| Crystal | Space group | Theory | Elastic Debye temperature [K] |
|---|---|---|---|
| AlBiO3 | P2_1/m, No. 11 | HSE06 | 347.5 |